Calculated properties

When In₄Te₅O (Cm) is calculated with DFT (PBEsol), the G_VRH is 10.55 GPa, the Hill-averaged Young's modulus is 26.71 GPa, the Poisson's ratio ν_H in the Hill approximation is 0.266, the longitudinal sound velocity v_l (polycrystalline) is 2.460 km/s and the polycrystalline transverse sound velocity is 1.388 km/s.

When BiRuO3 (R3m) is calculated with MACE-MPA-0 (machine-learned potential), the G_VRH is 42.72 GPa, the Hill-averaged Young's modulus is 114.3 GPa, the elastic modulus C11 is 179.8 GPa, the elastic modulus C12 is 97.86 GPa, the elastic modulus C13 is 85.45 GPa and the elastic modulus C33 is 163.2 GPa.

When HfTaCSi (P4/mmm) is calculated with MACE-MPA-0 (machine-learned potential), the G_VRH is 104.9 GPa, the Hill-averaged Young's modulus is 265.1 GPa, the elastic modulus C11 is 351.9 GPa, the elastic modulus C12 is 199.7 GPa, the elastic modulus C13 is 67.73 GPa and the elastic modulus C33 is 330.6 GPa.

We ran PET-MAD-S 1.6 (machine-learned potential) on CaCdAsI (Pmm2) and found that its G_VRH is 5.49 GPa and its Hill-averaged Young's modulus is 15.26 GPa.

We ran DFT (PBEsol) on Sr₂HfPbO₆ (Fm3̄m) (at 5 GPa) and found that its G_VRH is 82.88 GPa, its Hill-averaged Young's modulus is 214.6 GPa, its elastic modulus C11 is 336.9 GPa, its elastic modulus C12 is 92.76 GPa and its elastic modulus C44 is 63.65 GPa.

We ran PET-OMat-S (machine-learned potential) on K₅Cd₂As₃ (I4/mmm) and found that its G_VRH is 12.09 GPa, its Hill-averaged Young's modulus is 30.39 GPa, its elastic modulus C11 is 33.32 GPa, its elastic modulus C12 is 16.26 GPa, its elastic modulus C13 is 12.09 GPa and its elastic modulus C33 is 40.05 GPa.

When CdHgSSe (P3m1) is calculated with MACE-MPA-0 (machine-learned potential), the G_VRH is 12.83 GPa, the Hill-averaged Young's modulus is 35.02 GPa, the elastic modulus C11 is 60.07 GPa, the elastic modulus C12 is 37.18 GPa, the elastic modulus C13 is 29.88 GPa and the elastic modulus C33 is 73.55 GPa.

When TiNiCuAl (P4mm) is calculated with EAM (force field) (remark: doubtful: it relaxed to a cell whose proportions differ from the given one's by over 8%), the G_VRH is 32.16 GPa, the Hill-averaged Young's modulus is 85.40 GPa, the elastic modulus C11 is 140.4 GPa, the elastic modulus C12 is 52.60 GPa, the elastic modulus C13 is 76.35 GPa and the elastic modulus C33 is 80.16 GPa.

We ran MACE-MPA-0 (machine-learned potential) on LaGdO₂S (P3m1) and found that its G_VRH is 53.53 GPa, its Hill-averaged Young's modulus is 137.1 GPa, its elastic modulus C11 is 166.8 GPa, its elastic modulus C12 is 75.71 GPa, its elastic modulus C13 is 68.42 GPa and its elastic modulus C33 is 178.2 GPa.

We ran PET-OMat-S (machine-learned potential) on Sr₃CoFe₂O₆ (P4/mmm) and found that its G_VRH is 52.95 GPa, its Hill-averaged Young's modulus is 133.3 GPa, its elastic modulus C11 is 188.6 GPa, its elastic modulus C12 is 104.5 GPa, its elastic modulus C13 is 34.36 GPa and its elastic modulus C33 is 138.4 GPa.

We ran DFT (PBEsol) on BaScGeH (P-6m2) and found that its G_VRH is 28.66 GPa, its Hill-averaged Young's modulus is 72.28 GPa, its Poisson's ratio ν_H in the Hill approximation is 0.261, its longitudinal sound velocity v_l (polycrystalline) is 4.271 km/s, its polycrystalline transverse sound velocity is 2.428 km/s and its θ_D^el is 287.4 K.

We ran EAM (force field) on Co₂PdPtCu₄ (P4mm) and found that its G_VRH is 47.20 GPa, its Hill-averaged Young's modulus is 126.8 GPa, its elastic modulus C11 is 207.1 GPa, its elastic modulus C12 is 76.37 GPa, its elastic modulus C13 is 120.9 GPa and its elastic modulus C33 is 164.4 GPa.

When YSc₂N₃ (P2₁/m) is calculated with PET-OMAD-S (machine-learned potential), the G_VRH is 141.1 GPa, the Hill-averaged Young's modulus is 337.9 GPa, the largest normal-mode wavenumber at the simulation cell's Brillouin-zone center is 633.0 1/cm, the energy per atom referenced to the P2/m atomic arrangement is -16.37 meV atom⁻¹, the Poisson's ratio ν_H in the Hill approximation is 0.198 and the longitudinal sound velocity v_l (polycrystalline) is 8.642 km/s.

We ran PBE+D3(BJ) on Hf₂SSe₃ (P3̄m1) (P3̄m1 site ordering, fraction of unlike pairs = 25%) and found that its G_VRH is 27.80 GPa, its Hill-averaged Young's modulus is 67.24 GPa, its largest normal-mode wavenumber at the simulation cell's Brillouin-zone center is 308.9 1/cm, its energy per atom referenced to the P3m1 atomic arrangement is 0.015 meV atom⁻¹ and its Poisson's ratio ν_H in the Hill approximation is 0.209.

We ran PET-OMAD-S (machine-learned potential) on NiGe (Pm-3m) and found that its G_VRH is 1.72 GPa, its Hill-averaged Young's modulus is 5.14 GPa, its elastic modulus C11 is 144.5 GPa, its elastic modulus C12 is 138.1 GPa and its elastic modulus C44 is 1.11 GPa.

We ran PET-OMAD-S (machine-learned potential) on HfWN₂ (Cm) and found that its G_VRH is 168.8 GPa, its Hill-averaged Young's modulus is 423.9 GPa, its largest normal-mode wavenumber at the simulation cell's Brillouin-zone center is 581.4 1/cm, its energy per atom referenced to the C2/m atomic arrangement is -5.817 meV atom⁻¹, its Poisson's ratio ν_H in the Hill approximation is 0.255 and its longitudinal sound velocity v_l (polycrystalline) is 5.863 km/s.

We ran MACE-MPA-0 (machine-learned potential) on Bi2InGaO6 (P-6m2) and found that its G_VRH is 44.75 GPa, its Hill-averaged Young's modulus is 120.8 GPa, its elastic modulus C11 is 174.7 GPa, its elastic modulus C12 is 110.4 GPa, its elastic modulus C13 is 113.1 GPa and its elastic modulus C33 is 188.1 GPa.

We ran PET-OMat-S (machine-learned potential) on Ni₃In₃Sn₂ (Pm) and found that its G_VRH is 19.22 GPa, its Hill-averaged Young's modulus is 52.87 GPa, its Poisson's ratio ν_H in the Hill approximation is 0.376, its longitudinal sound velocity v_l (polycrystalline) is 3.454 km/s, its polycrystalline transverse sound velocity is 1.542 km/s and its θ_D^el is 192.5 K.

We ran DFT (PBE) on CdHgS₂ (Pmn2₁) (fixed CdHgSe₂ cell) and found that its G_VRH is 15.63 GPa, its Hill-averaged Young's modulus is 38.80 GPa, its Poisson's ratio ν_H in the Hill approximation is 0.241, its longitudinal sound velocity v_l (polycrystalline) is 2.975 km/s, its polycrystalline transverse sound velocity is 1.738 km/s and its θ_D^el is 184.2 K.

We ran MACE-MPA-0 (machine-learned potential) on LaPb3 (Pm-3m) and found that its G_VRH is 19.54 GPa, its Hill-averaged Young's modulus is 51.85 GPa, its elastic modulus C11 is 66.75 GPa, its elastic modulus C12 is 41.49 GPa, its elastic modulus C44 is 26.18 GPa and its Poisson's ratio ν_H in the Hill approximation is 0.327.

We ran MACE-MPA-0 (machine-learned potential) on Cu3Au3Sn2 (P-6m2) and found that its G_VRH is 9.56 GPa, its Hill-averaged Young's modulus is 27.69 GPa, its elastic modulus C11 is 86.70 GPa, its elastic modulus C12 is 83.09 GPa, its elastic modulus C13 is 89.48 GPa and its elastic modulus C33 is 139.9 GPa.

We ran PET-OMat-S (machine-learned potential) on Nb₂V₃Mo₃ (Pmm2) and found that its G_VRH is 43.64 GPa and its Hill-averaged Young's modulus is 122.1 GPa.

We ran SevenNet-l3i5 (machine-learned potential) on AuAg₂PdIn (R3m) and found that its G_VRH is 17.62 GPa, its Hill-averaged Young's modulus is 49.76 GPa, its elastic modulus C11 is 100.5 GPa, its elastic modulus C12 is 77.50 GPa, its elastic modulus C13 is 89.74 GPa and its elastic modulus C33 is 183.6 GPa.

When Fe2MnNi3B6 (Amm2) is calculated with SevenNet-0 (machine-learned potential), the G_VRH is 61.14 GPa, the Hill-averaged Young's modulus is 167.8 GPa, the Poisson's ratio ν_H in the Hill approximation is 0.372, the longitudinal sound velocity v_l (polycrystalline) is 6.566 km/s, the polycrystalline transverse sound velocity is 2.964 km/s and the θ_D^el is 495.4 K.

We ran GFN1-xTB (tight binding) on W₃HfS₈ (P6̄m2) and found that its G_VRH is 28.32 GPa, its Hill-averaged Young's modulus is 73.06 GPa, its elastic modulus C11 is 165.6 GPa, its elastic modulus C12 is 51.68 GPa, its elastic modulus C13 is 15.25 GPa and its elastic modulus C33 is 76.87 GPa.

When Pd₂CuSn (P2₁/m) is calculated with PET-MAD-S 1.6 (machine-learned potential), the G_VRH is 23.43 GPa and the Hill-averaged Young's modulus is 66.09 GPa.

When Y4IrCuZn2 (R-3m) is calculated with PET-MAD-S 1.6 (machine-learned potential), the G_VRH is 35.31 GPa, the Hill-averaged Young's modulus is 91.40 GPa, the elastic modulus C11 is 122.4 GPa, the elastic modulus C12 is 51.39 GPa, the elastic modulus C13 is 47.48 GPa and the elastic modulus C33 is 128.8 GPa.

We ran SevenNet-l3i5 (machine-learned potential) on Pd4GeHf (P-6m2) and found that its G_VRH is 12.57 GPa, its Hill-averaged Young's modulus is 36.67 GPa, its elastic modulus C11 is 181.1 GPa, its elastic modulus C12 is 171.9 GPa, its elastic modulus C13 is 101.6 GPa and its elastic modulus C33 is 211.7 GPa.

When glaserite-type K₃NaSe₂O₈ (P3̄m1) is calculated with SevenNet-0+D3(BJ) (machine-learned potential), the G_VRH is 18.57 GPa, the Hill-averaged Young's modulus is 47.13 GPa, the elastic modulus C11 is 59.78 GPa, the elastic modulus C12 is 24.45 GPa, the elastic modulus C13 is 14.83 GPa and the elastic modulus C33 is 79.19 GPa.

When HfZr3N4 (C2/m) is calculated with PET-OMat-S (machine-learned potential), the G_VRH is 130.3 GPa and the Hill-averaged Young's modulus is 331.0 GPa.

When PdNiSi₂ (Pmn2₁) is calculated with SevenNet-0 (machine-learned potential) (remark: doubtful: it relaxed to a cell whose proportions differ from the given one's by over 8%), the G_VRH is 39.46 GPa, the Hill-averaged Young's modulus is 108.8 GPa, the Poisson's ratio ν_H in the Hill approximation is 0.379, the longitudinal sound velocity v_l (polycrystalline) is 5.464 km/s, the polycrystalline transverse sound velocity is 2.412 km/s and the θ_D^el is 340.0 K.

When Ge₃C (P3m1) is calculated with MACE-MPA-0 (machine-learned potential), the G_VRH is 36.22 GPa, the Hill-averaged Young's modulus is 94.66 GPa, the elastic modulus C11 is 114.7 GPa, the elastic modulus C12 is 52.67 GPa, the elastic modulus C13 is 58.34 GPa and the elastic modulus C33 is 186.4 GPa.